DFT results

rhombohedral Li<sub>3</sub>NNa (R3m, #160) | r2SCAN+rVV10 | lowest optical vibration at Γ: 81 cm⁻¹ | highest vibration at Γ, without the longitudinal shift: 635 cm⁻¹